Simulation summary

rev-vdW-DF2 run on SnGeO2 (space group P4/nmm), +1.5% biaxial strain in the (001) plane finished: volume = 16.4 Å^3/atom
PBE run on PtWTa2Si4 (space group Pm), +0.75% uniaxial strain along [010] finished: DOS within ~0.2 eV of EF = 0.587 states/eV per atom, ΔE vs. the undeformed cell = 0.206 meV/atom, longitudinal stress in uniaxial tension (+) or compression (−) = 0.473 GPa
PBE run on Co4NbTa (space group F-43m) finished: net magnetic moment μ = 0.15 μB per atom
PBE+D3(BJ) run on tin(IV) sulfide (space group P63/mmc) finished: volumetric mass density = 4.579 g/cc, mean nearest-neighbour (NN) spacing = 2.626 Å, lattice constant a = 3.589 Å, c-axis length = 11.89 Å, closest interatomic contact involving tin = 2.626 Å [expt.: SnS2 (α): density = 4.5 g/cm³]
WC run on Mo2SbS2 (space group P21/m), -2% biaxial strain in the (001) plane finished: DOS within ~0.2 eV of EF = 0.330 states/eV per atom
PBE run on PbGeSiO6 (space group P2) finished: hole effective mass (harmonic mean over directions) = 3.111 m_0
revPBE run on CuTa2 (space group P4/mmm) (remark: doubtful: it includes the strain energy of another functional's geometry) finished: ΔHf = 0.68 eV atom⁻¹
rev-vdW-DF2 run on ScMg (space group Pm-3m) finished: DOS within ~0.2 eV of EF = 1.258 states/eV per atom, mean Fermi velocity ⟨vF⟩ = 3.105 10⁵ m/s